DFT results

Within r²SCAN, Cu diffusion along the (202̄1)[12̄10] symmetric tilt grain boundary in hcp Ru (remark: this method missed its lab check) is found to have an excess energy of Cu on a substitutional site over the most favorable Cu configuration there of 0.00 eV and a ΔE(Cu_Ru–V_Ru) vs. the lowest-energy Cu configuration there of 1.84 eV.